GdBiZr6O16 (I-4m2) by DFT (r2SCAN) => V/N 11.7 Å3/atom
Tm2Ru2Sn (C2/c) by DFT (r2SCAN) => V/N 20.7 Å3/atom